r2SCAN meta-GGA gives TiTaCN [R3̄m] a calculated energy gap of 0.00 eV.
an optimally tuned hybrid (PBE-based) predicts that LiBePO₄ (lithium beryllium phosphate) [I4̄] has a calculated difference between the minimum direct gap and the fundamental gap with the optimally tuned hybrid functional of 0.49 eV, a tuned short-range exact-exchange mixing parameter of 37.5 % and a second central moment of the Wannier function used in the tuning procedure of 1.49 Å².
an independent-particle absorption spectrum (r2SCAN+rVV10, shifted to HSE06's gap) gives BaPb(CO₃)₂ [Pm] (gap: HSE06, wavelength: 589, thickness: 500) a calculated absorption onset relative to the band gap of 0.74 eV, a polarization-dependent absorption edge shift of 0.21 eV, an absorption coefficient at 589 nm of 0.00 per μm, a theoretical maximum solar cell efficiency for a film 500 nm thick of 0.0 % and a V-number of 41.4.
r2SCAN meta-GGA predicts that Ca₂NbWO₆ [P2₁/c] has a density of 6.22 g/cm3 and a cohesive energy of 6.37 eV per atom.
r2SCAN meta-GGA gives ZrNbAl [P6₃/mmc] a calculated energy gap of 0.00 eV.
r2SCAN meta-GGA gives Ta5Ge3 [I4/mcm] an atomic volume of 16.5 Å³ per atom.
r2SCAN meta-GGA gives Ba2CrTaO6 [R3m] a calculated energy gap of 2.10 eV.
r2SCAN+rVV10 gives LaYbAs [I4/mmm] a formation energy from the elements of -1.21 eV per atom.
r2SCAN+D4 predicts that AlOCl [Pca21] has a calculated smallest direct band-gap energy Eg,dir of 4.84 eV.
GGA-PBE predicts that Sc2PdPb [Fm-3m] has a net magnetization of 0.00 Bohr magnetons per atom.
r2SCAN+rVV10 predicts that LaPtAu [Pmma] has a bulk elastic modulus of 98 GPa.
HSE06+D3 gives NaSnF3 [P63mc] a calculated energy gap of 5.32 eV.